Calculated properties

Calculations on the (301̄) surface of FrRb₁₁(OCN)₁₁(SeCN) (space group P1) with r2SCAN yield a surface formation energy of 0.16 J/m^2.
With r2SCAN, we obtain for the (001) surface of Ca3Ag8PbV16O48 (space group P422) a surface formation energy of 0.65 J/m^2.
With r²SCAN+rVV10, we obtain for the (001) surface of Pb₂SeF₂ (space group I4/mmm) (remark: may be polar) a surface formation energy of 1.42 J/m^2.
With r2SCAN, we obtain for the (001) surface of Mn₉Cu₂Al₅ (space group P4mm) a surface formation energy of 1.63 J/m^2.